First-principles data

## zinc-blende InP (F$\bar{4}$3m, no. 216), Cd–Si defect pair (Cd$_{\mathrm{In}}$–Si$_{\mathrm{In}}$), charge 0, Cs symmetry, local vibrational mode: the 8th highest of 8 found about its light atoms, in a phonon gap
r2SCAN results
remark: further local modes may be missing
kinetic energy fraction of the mode localized on the smaller contributor of the 2 P neighbors at 2.32 Å from the defect Si: 0.03
angular deviation from ⟨110⟩ of the motion of the silicon atom in the defect: 10 degrees

## amorphous indium gallium zinc oxide with an atomic ratio of In:Ga:Zn = 1:3:6, O atom (bonded to 4 Zn; 3.40 Å from the defect) at interstitial H (charge +1; as a hydroxyl; nearest metals Zn at 2.5 Å, Zn at 2.5 Å, Zn at 2.6 Å, Ga at 3.1 Å and In at 3.6 Å)
r2SCAN results
remark: such values missed their lab check; a learned potential made the glass; includes a lasting rearrangement of the glass
¹⁷O C_Q: 1.91 MHz
asymmetry parameter of the nuclear quadrupole interaction: 0.59

## interstitial oxygen near the interface between amorphous SiO$_2$ and monolayer MoS$_2$, a-SiO$_2$, 7.8 Å from interface 2, bonding 1 O + 1 Si (charge 0) / 2 Si (charge -2)
HISS results
remark: one site in one model; the same calculation in HSE06 missed its lab check
effective correlation energy U (negative for negative-U behavior), charge state -1: -0.73 eV

## monoclinic HfO2 (P21/c), Sc on Hf's site next to a vacancy of O, charge +2, spin 1/2, on the O site with 3 Hf at a mean 2.08 Å, about C1 symmetry, nucleus: O with 1 Sc at 2.17 Å and 2 Hf at 2.19 to 2.31 Å, with the most spin
DD-PBE0 on HSE06 geometries results
isotropic hyperfine parameter a for ¹⁷O: -42.1 MHz
¹⁷O dipolar hyperfine coupling T (A∥ = a$_{iso}$ + 2T): -114 MHz
C$_Q$(¹⁷O): -12.9 MHz
site spin magnetisation (Voronoi-cell integration): 0.755 electrons

## InGaZnO$_4$ in a low-density amorphous state at 4.75 g/cm³, Zn atom (bonded to 4 O; 3.42 Å from the defect) at an O vacancy holding one H (charge -1; as H on metal; the missing O was bonded to 2 In, 1 Ga and 1 Zn; nearest metals In at 1.7 Å, Ga at 2.0 Å, In at 2.4 Å, Zn at 2.7 Å and Zn at 3.4 Å)
LAK on r2SCAN geometries results
remark: such values missed their lab check; a learned potential made the glass; it may ionize in a larger cell; metals trap two of the electrons, and in HSE06 such forms are almost never as stable as charge +1
⁶⁷Zn quadrupole coupling constant (C_Q): -29.7 MHz

## CO adsorbed on α-cristobalite SiO2(101) with 4.9 NH2 per nm², coverage 0.61 per nm², intact
r2SCAN+rVV10 results
remark: not checked against measurements; the surface is metastable, as it has a lower form; at best metastable, as a reacted form is lower in r2SCAN+rVV10
energy of adsorption, negative when adsorption is favorable: -0.20 eV

## Al(CH$_3$)$_3$_ad → Al(CH$_3$)$_2$_ad + CH$_3$_ad on F-precovered Al$_3$Ti(110) (Al-term., 15.0 F_ad/nm²), cell cross-section 1.4 nm^2
harmonic transition-state theory on optB88-vdW//rev-vdW-DF2 results
remark: the same calculation in rev-vdW-DF2 missed its lab check on clean surfaces' barriers; the surface itself rearranges; the layer rearranges into a lower form than its reference; the layer has a lower arrangement that the search missed; the saddle has no imaginary mode on a rigid slab; may include a further rebuilding of the surface; the saddle is mainly another motion than the bond's breaking
log10 of the reverse rate constant in s⁻¹ at 300 °C, per site at unit coverages: -6.9

## Ta$_{60}$N$_{15}$O$_{25}$ in amorphous form, melted and then quenched
PBEsol results
remark: a learned potential made the glass
total DOS per atom at the Fermi energy: 0.44 states/(eV atom)

## the aqueous cleavage of the Ga-O bond of Ga(OH)2(H2O)-OIn(OH)2(H2O) (a cluster model of an oxide of In, Ga, Zn or Sn, such as IGZO or ITO) by HCl, 3 further explicit waters, etchant at 1 mol/L, its parts already together, a path on which the metal first binds the new group
ωB97M-V/SMD//B3LYP-D4 results
remark: this method missed its lab check; the change with temperature is unreliable; the metal has fewer neighbors than in many solids, so may react far more easily than its film; the metal may hold too few waters; ωB97M-V's barriers on metals are below measured ones; forms with a further bridge, which can be much lower, were left out
effective activation Gibbs energy at 80 °C (maximum rise above the lowest preceding minimum, reactants included): 29.7 kJ mol⁻¹
decadic logarithm of the Eyring–Polanyi rate per bond in s⁻¹ at 80 °C with the pre-formed etchant complex at 1 mol dm⁻³: 8.5

## cubic AlNi (Pm$\bar{3}$m, no. 221), C adatom on the (110) surface, unreconstructed, with the step along [1-11], on the vicinal (5 4 -1) surface with terraces 10.5 Å wide, one C per 9.9 Å of step, with C at the step, bonded to 1 Ni of the step's edge, 1 Ni of the step's foot, 1 Al of the step's edge and 1 Al of the step's foot
PBEsol results
remark: not checked against measurements; on a coarse k-mesh; may be a saddle
relative energy (lowest-energy step site set to zero): 0.22 eV

## aqueous-phase rupture of the Sn–N linkage in Sn(OH)$_3$-NHSn(OH)$_3$, a molecular model of surface-oxidised tin nitride, by water alone, 3 extra explicit H2O, pure water, hydrolysis reaction
ωB97M-V/SMD//B3LYP-D4 results
remark: this method missed its lab check; the metal has fewer neighbors than in many solids, so may react far more easily than its film; the metal may hold too few waters; ωB97M-V's barriers on metals are below measured ones; forms with a further bridge, which can be much lower, were left out
in vacuo electronic energy contribution to the free energy of activation at 25 °C: 45.9 kJ mol⁻¹
continuum solvation term of the activation Gibbs energy ΔG‡ at 25 °C: 15.8 kJ mol⁻¹
zero-point component ΔE$_{ZPE}$ of the Gibbs activation energy at 25 °C: 3.3 kJ mol⁻¹
thermal enthalpy contribution to the Gibbs free energy of activation at 25 °C: -4.0 kJ mol⁻¹
−TΔS‡ at 25 °C: 8.3 kJ mol⁻¹

## a free-standing (001) film of 4 cation layers cut from polar orthorhombic (Pca21) Hf0.5Zr0.5O2, polar axis c, Hf and Zr in alternate planes, 1×2 cell, with 1 × (O²⁻ added on the positive face and O²⁻ taken off on the negative face) per 53 Å² cell
one-shot HSE06 on r2SCAN+rVV10 orbitals and geometries results
remark: not checked against measurements; it may have no barrier to the lower form; only metastable; the k-mesh can miss a band edge
EA (bulk band edge, positive polar face): 2.61 eV

## amorphous gallium zinc oxide with an atomic Ga:Zn ratio of 1:2, O atom (bonded to 1 Ga and 2 Zn; 1.97 Å from the defect) at interstitial H (charge -1; as a hydroxyl; nearest metals Zn at 2.4 Å, Zn at 2.4 Å, Ga at 2.5 Å, Zn at 2.9 Å and Zn at 3.1 Å)
r2SCAN results
remark: not checked against measurements; a learned potential made the glass; metals trap two of the electrons, and in HSE06 such forms are almost never as stable as charge +1; includes a lasting rearrangement of the glass; without the cell's charged background, about 0.2 eV higher per unit of positive charge; with the core hole its sign may differ
O 1s XPS binding energy shift (initial-state approximation) referenced to the mean of all O sites in the defect-free film: -0.33 eV
initial-state ΔBE(O 1s) vs. the same atom without the defect: 0.28 eV

## monoclinic ZrO2 (P21/c), Sr on Zr's site next to a vacancy of O, charge -1, spin 1/2, on the O site with 3 Zr at a mean 2.09 Å, about C1 symmetry, nucleus: Zr with 6 O at 2.07 to 2.18 Å, with the most spin
r2SCAN on HSE06 geometries results
remark: not checked against measurements
⁹¹Zr nuclear quadrupole coupling constant (NQCC): -56.0 MHz

## Ge-I, vacancy–O defect pair (V$_{\mathrm{Ge}}$–O$_{\mathrm{i}}$), total spin moment of 0 μB in the 0 charge state and 1 μB in the -1 charge state
r2SCAN results
remark: depends on the cell's size
configuration coordinate displacement ΔQ for the 0/-1 transition: 2.12 amu^½ Å
largest atom displacement on changing charge state, 0/-1: 0.09 Å

## diamond cubic Si (Fd-3m), As on Si's site next to Se on Si's site, charge 0, spin 1/2, about C3v symmetry, nucleus: Si with 4 Si at 2.36 Å, 3.68 Å from the atom with the most spin, mean of 6 alike
HSE06 results
remark: probably depends on the cell's size; the isotropic part lacks core polarization
eigenvalue of A(²⁹Si) closest to zero: -13.5 MHz
²⁹Si hyperfine parameter A$_2$ (principal values ordered by magnitude): -14.5 MHz
²⁹Si A-tensor eigenvalue of greatest magnitude: -16.0 MHz